Compound; Space group; Case; Functional; Remark; Result
3-hexyne adsorbed on Mo(110), with half a layer of O in threefold hollows (2×1); -; associative (non-dissociative) adsorption at 0.89 nm⁻²; rev-vdW-DF2; a bond of the surface opens; shortest C_ads–Mo_surf bond distance 2.17 Å
an isolated pair of neutral Al and P atoms; -; lowest electronic state found, head-on collision, by centre-of-mass energy; scalar-relativistic LDA; not checked against measurements; "closest-approach distance at 1000 eV 0.3899 Å; closest-approach distance at 3000 eV 0.2377 Å"
BH2F adsorbed on the Rh(211) surface; -; -; RPBE//rev-vdW-DF2; "the same calculation in rev-vdW-DF2 missed its lab check; some starts fell apart, so it may be short-lived"; "E_ads (negative if bound) -1.56 eV; formation energy taking BH3(g), HF(g) and H2(g) as reference states -2.87 eV"
β-Si3N4(0001) covered with NH2 (6.0 nm⁻²) and NH (6.0 nm⁻²); -; "band of the twist of NH2 bonded to Hf and Si (mixed with the rock of NH2 bonded to Hf and Si; the lower in wavenumber of 2 such; one mode per cell) at the reacting site after the step N-HfCl3* + NH3 → N-HfCl2(NH2)* + HCl (earlier: HfCl4 binds at N-H and loses Cl as HCl), simulation cell of 1.5 nm²"; rev-vdW-DF2; "not checked against measurements; the product may have lower forms"; surface-normal component of the infrared intensity per cell 0.5 km/mol
bare (0001) surface of α-Al2O3; -; "Ta atom (in C8H24N4Ta; bonded to 4 N, and to O of the surface) of reacted Ta(NMe2)5 (split into C8H24N4Ta (on Al and O) and C2H6N (on Al)), at a coverage of 0.73/nm²"; r²SCAN on r²SCAN+rVV10 geometries; other products may be lower; Q_Bader of Ta (ground state) 2.57 e
clean ruthenium (0001) surface; -; "reaction [C2H3O2]* + Hf(NMe2)4 → NMe2* + [C2H3O2]Hf(NMe2)3* (Hf(NMe2)4 = tetrakis(dimethylamido)hafnium) at a full inhibitor layer of acetic acid (bound by AcOH → C2H3O2* + ½ H2; 7.6 per nm²), 10 Pa gas pressure, 1.57 nm² cell"; transition-state theory on rev-vdW-DF2//r²SCAN+rVV10; "not checked against measurements; from a constrained structure, not a true saddle; its electronic state is in doubt; with estimated vibrations"; log10 of the rate constant from the adsorbed state in s⁻¹ at 250 °C -40.7
(001)-oriented anatase TiO2/SiO2 superlattice; -; 3 and 1 cation planes in turn, stress-free, space group C2, the ideal anatase cell's axes a ≤ b; r²SCAN+rVV10; not checked against measurements; "unit cell parameter a 3.612 Å; b lattice parameter 3.612 Å; unit cell parameter c 9.678 Å; V_cell/Z 31.48 Å3; max. cell-angle deviation from 90° 3.0 deg"
methyl-functionalized amorphous SiO2 (model of SiOCH) with 2.8 Si-CH3/nm² and 1.4 OH/nm²; -; "reaction [C4H9O3P]H* + MoO2Cl2 → [C4H9O3P]MoO2Cl* + HCl at a full inhibitor layer of butylphosphonic acid (bound by BuPO3H2 + OH* → PC4H10O3* + H2O; 0.7 per nm²), 10 Pa gas pressure, 1.45 nm² cell"; transition-state theory on ωB97M-V//r²SCAN+rVV10; "not checked against measurements; from a constrained structure, not a true saddle; one patch of a glass that a learned potential made; the constraint may raise the top; the slab may have a lower form; with estimated vibrations"; "base-10 logarithm of the per-site net rate in s⁻¹ at 250 °C, assuming no competing reactions 1.4; base-10 logarithm of the per-site net rate in s⁻¹ at 400 °C, assuming no competing reactions 1.0; base-10 logarithm of the per-site net rate in s⁻¹ at 550 °C, assuming no competing reactions 0.9"
gas-phase dissociation SeMe(SMe) → Se(SMe) + CH3; -; -; r²SCAN-D4//ωB97X-D3(BJ); not checked against measurements; bond dissociation energy D_0 2.02 eV
aluminum; Fm-3m; Li_Al at the (111) intrinsic stacking fault; r²SCAN (VASP); not checked against measurements; ΔE_seg (site adjacent to the fault plane, nearest position, negative = segregation favored) -0.024 eV
amorphous phase of InGaZnO4 (3 K/ps quench); -; "O atom (bonded to 2 In, 1 Ga and 1 Zn; to 2 In and 1 Ga without the defect; 3.56 Å from the defect) at interstitial H (charge -1; as a hydroxyl; nearest metals Ga at 2.4 Å, Zn at 2.6 Å, Ga at 2.6 Å, In at 2.7 Å and In at 2.9 Å)"; HSE06 on r²SCAN geometries; "such values missed their lab check; a learned potential made the glass; metals trap two of the electrons, and in HSE06 such forms are almost never as stable as charge +1; includes a lasting rearrangement of the glass"; ¹⁷O NMR quadrupolar coupling parameter C_Q -1.93 MHz
4H-silicon carbide; P6_3mc; Ru_i, 4H polytype, charge +2, atom: Ru with 6 Si at 2.16 to 2.65 Å and 6 C at 2.19 to 2.22 Å, part of the defect; PBEsol ΔSCF on r²SCAN geometries; such values missed their lab check, which had only other elements; Ru 3d BE shift referenced to the ruthenium-on-silicon defect with charge 0 1.51 eV
AlPt; P2_13; unsupported nanowire of diameter 1.46 nm with its axis along [111], made, 98-atom Al49Pt49 repeat unit; r2SCAN meta-GGA; this method missed its lab check on elements' work functions; Φ 4.66 eV
the gas-phase reaction Sb(iPr)3 → Sb(iPr)2 + iPr; -; -; PBE0-D3(BJ); -; "Sb-C bond length to the leaving ligand in the reactant 2.191 Å; Wiberg-Mayer bond order to the leaving group (total) 0.90; relaxed force constant of the dissociating bond 183 N/m; QTAIM charge of the leaving ligand in the reactant -0.33 e; electronic dissociation energy to unrelaxed fragments 259 kJ/mol"
copper; Fm-3m; N–vacancy complex; r2SCAN meta-GGA; not checked against measurements; "log10 of the vacancy-to-host-atom ratio at which half of the nitrogen is trapped at 100 °C -5.9; log10 of the vacancy-to-host-atom ratio at which half of the nitrogen is trapped at 400 °C -3.7; log10 of the vacancy-to-host-atom ratio at which half of the nitrogen is trapped at 800 °C -2.7"
gaseous CuCp(vtms); -; vtms: vinyltrimethylsilane; PBE0-D3(BJ); -; "molecular dipole moment 2.00 D; energy of the highest-lying occupied molecular orbital -5.81 eV; computed ΔE_HOMO-LUMO 4.96 eV; ZPE 625.8 kJ/mol; standard-state entropy at 298 K 527 J/(mol K); wavenumber of the strongest IR-active mode in the harmonic approximation 869 1/cm"
gaseous CuI; -; name: copper monoiodide; binary-encounter-Bethe (BEB) theory on Hartree-Fock orbitals with an ωB97M-V threshold; "not checked against measurements; its ionization threshold is unsure; Hartree-Fock's electronic state may differ from DFT's"; "k_ion (Maxwellian electrons, k_BT = 2 eV) 8.3e-16 m³/s; k_ion (Maxwellian electrons, k_BT = 3 eV) 4.9e-15 m³/s; k_ion (Maxwellian electrons, k_BT = 5 eV) 2.3e-14 m³/s; k_ion (Maxwellian electrons, k_BT = 10 eV) 8.9e-14 m³/s"
gaseous Ni(NMe2)⁻; -; anion of: (dimethylamido)nickel; ωB97M-V//ωB97X-D3(BJ); a ground state's spin is unsure; multiplicity of the most stable spin state 3
the gas-phase reaction As(SH)3 → As(SH)2 + SH; -; -; ωB97M-V//PBE0-D3(BJ); not checked against measurements; "bond dissociation enthalpy at 298 K 238.4 kJ/mol; reaction Gibbs free energy at 298 K and 1 bar 191 kJ/mol; reaction Gibbs free energy at 500 K and 1 bar 159 kJ/mol; reaction Gibbs free energy at 700 K and 1 bar 127 kJ/mol"
(100)-oriented t-Hf0.5Zr0.5O2 (P42/nmc) between two molybdenum (110) electrodes shorted together; -; 8 cation planes thick, ordered alloy, clamped to the polar phase's lattice, pseudocubic indices, fourfold axis in the plane along the polar phase's long axis, bcc Mo strained to fit the film, abrupt single-domain model; PBEsol on r²SCAN+rVV10 geometries; not checked against measurements; "energy relative to the same capacitor with the film in the polar phase 45 meV per formula unit; part of the energy relative to the polar capacitor that comes from the two interfaces and the field -0.14 J/m²"
interface between two C11b MoSi2(110) slabs with an interlayer of 7.1 F atoms per nm²; -; from bottom to top, no twist between close-packed directions; RPBE; "the same calculation in r2SCAN missed its lab check; an idealized interface; the parted faces rebuild; a lower structure may exist"; work of separation W_sep at the weakest plane 1.52 J/m²
initially bare bixbyite Y2O3(111), after adsorbing 4.6 HCl per nm²; -; 1.94 nm² cell; r²SCAN+rVV10; a rebuilt layer, which a real surface needn't reach; "mean net atomic charge (Bader) before modification, surface O that gains 1 added H neighbours -1.46 e; average Bader charge on surface O atoms with 1 added H, after surface modification -1.37 e; starting mean length of the surviving O–Y back bonds at surface O to which 1 added H will be bonded 2.211 Å; average backbond length to Y after the modification for surface O bound to 1 of the added H (intact backbonds only) 2.396 Å"
the gas-phase ion-pair formation e⁻ + AlH(vinyl) → AlH⁺ + C2H3⁻ + e⁻; -; -; r²SCAN-D4//ωB97X-D3(BJ); not checked against measurements; 0 K thermochemical threshold energy 10.00 eV
S substituting for Pt in free-standing monolayer 1T-PtS2; -; -; r²SCAN+rVV10 + SOC; such values missed their lab check; "ε(2+/1+) − E_v -0.78 eV; E_c − ε(2+/1+) 2.79 eV; (+2/+1) transition level referenced to vacuum -7.38 eV; ε(1+/0) − E_v 0.42 eV; E_c − ε(1+/0) 1.60 eV; (+1/0) transition level referenced to vacuum -6.18 eV"
homogeneous gas-phase ligand metathesis Zn(CH3)2 + SiH3N(CH3)2 → Zn(N(CH3)2)(CH3) + SiH3CH3; -; -; transition-state theory with Eckart tunneling on ωB97M-V//ωB97X-D3(BJ); not checked against measurements; "log₁₀ of the rate coefficient in cm³ molecule⁻¹ s⁻¹ at 100 °C in the high-pressure limit -27.1; log₁₀ of the rate coefficient in cm³ molecule⁻¹ s⁻¹ at 200 °C in the high-pressure limit -24.6; log₁₀ of the rate coefficient in cm³ molecule⁻¹ s⁻¹ at 300 °C in the high-pressure limit -22.9; log₁₀ of the rate coefficient in cm³ molecule⁻¹ s⁻¹ at 400 °C in the high-pressure limit -21.7"
wurtzite GaN containing 33.3 at.% yttrium relative to total cations; -; (0001) film, 0% biaxial strain, one Ga32Y16N48 SQS; DFT-LDA; the same calculation in r2SCAN+rVV10 missed its lab check; "high-frequency dielectric constant perpendicular to the c axis 6.48; ε_∞ parallel to c 6.52"
LiF(100); -; reaction Li* + F* + pyridine(g) → Li vacancy + LiF(py)(g) (py = pyridine) at a top Li atom (originally bonded to 5 F), 1.18 nm² cell; RPBE//r²SCAN+rVV10; not checked against measurements; total reaction energy per atom removed 2.43 eV
amorphous oxide of Ga and Zn in the atomic ratio 1:5; -; "Ga atom (bonded to 4 O; 3.26 Å from the defect) at an O vacancy (charge 0; the missing O was bonded to 1 Ga and 2 Zn; nearest metals Ga at 1.6 Å, Zn at 1.6 Å, Zn at 1.7 Å, Zn at 3.2 Å and Ga at 3.3 Å)"; HSE06 on r²SCAN geometries; "such values missed their lab check; a learned potential made the glass"; C_Q (e²qQ/h) of ⁷¹Ga 27.3 MHz
non-crystalline In–Ga–Zn oxide with [In]:[Ga]:[Zn] = 1:2:1; -; "In atom (with a share of the trapped electrons; neighbours O at 2.09, 2.10, 2.17 and 2.62 Å; nearest metal In at 2.73 Å; 3.89 Å from the defect) at an O vacancy holding one H (charge -1; as H on metal; the missing O was bonded to 1 Ga and 3 Zn; nearest metals Zn at 1.7 Å, Zn at 1.8 Å, Zn at 2.3 Å, Ga at 2.8 Å and In at 3.5 Å)"; r2SCAN meta-GGA; "a learned potential made the glass; metals trap two of the electrons, and in HSE06 such forms are almost never as stable as charge +1"; number of s electrons gained within the atom's sphere on introducing the defect 0.16
aluminum nitride; P6_3mc; nitrogen recoil atom, WZ, PKA coordinated by 4 Al, 192 atoms, 0 K, [0.11 0.08 -0.19 -1] recoil, 10° to a PKA→bonded neighbor vector, impact parameter b = 0.3 Å for Al 1.9 Å downrange; r²SCAN molecular dynamics; -; "max. KE of any other atom (E_PKA = 35.7 eV) 21.2 eV; max. KE of any other atom (E_PKA = 42.8 eV) 26.0 eV; max. KE of any other atom (E_PKA = 46.9 eV) 28.5 eV; max. KE of any other atom (E_PKA = 51.4 eV) 31.5 eV"
S substituting for Al at the (211) twin boundary in θ-CuAl2; -; 1.36 at/nm² of solute; RPBE; "not checked against measurements; may include another fault beside the boundary"; segregation energy at the most favorable site relative to the corresponding bulk CuAl2 site, negative if segregating -0.31 eV
gaseous ReO(NH2); -; name: amidooxorhenium; ωB97X-D3(BJ); -; "Hirshfeld partial charge on rhenium 0.31 e; Hirshfeld partial charge on oxygen -0.29 e; total Hirshfeld charge of the coordinated NH2 group -0.02 e; Re Hirshfeld spin population 1.90; O Hirshfeld spin population 0.03; Hirshfeld-integrated spin density on the amide (NH2) ligand 0.07"